First-principles data

RPBE//r2SCAN+rVV10 predicts that the reaction Zr(PEt3)* + PEt3(g) → Zr(PEt3)2* at a top Zr atom (originally bonded to 6 F; already out on the surface, 6.4 Å from its lattice site) on fluorinated (1̄11)-oriented slab of monoclinic ZrO₂ with 18.0 × 10¹⁴ fluorine atoms per cm² (in a rebuilt form of the surface, 1.33 nm² cell) (remark: not checked against measurements; a state may be metastable; crowded by its periodic images; the surface has many rebuilt forms, and lower ones may exist; the surface is metastable, as it has a lower form) has an energy of reaction for ligand uptake of -0.15 eV.
HSE06-D3(BJ)//r2SCAN+rVV10 predicts that the reaction Al(CH3COO)2* + F* + CH3COOH(g) → Al(CH3COO)3* + HF(g) at a top Al atom (originally bonded to 6 F) on 6-coordinate surface site on α-AlF₃(011̄2) (1.92 nm² cell) (remark: not checked against measurements; a state may be metastable) has an energy of reaction for ligand uptake of 0.21 eV.
rev-vdW-DF2//r2SCAN+rVV10 gives the reaction Sn(OiPr)2* + iPrOH(g) → Sn(OiPr)3* + H* (on O) at a top Sn atom (originally bonded to 5 O) on bare r-SnO₂(110) (r = rutile) (1.29 nm² cell) (remark: not checked against measurements; a state may be metastable; sensitive to the slab's thickness) an energy of reaction for ligand uptake of -0.71 eV.
rev-vdW-DF2//r2SCAN+rVV10 predicts that the reaction Hf(hfac)* + F* + Hhfac(g) → Hf(hfac)2* + HF(g) at a top Hf atom (originally bonded to 6 F) on HfF4(-111) (1.78 nm² cell) (remark: not checked against measurements) has an energy of reaction for ligand uptake of -0.20 eV.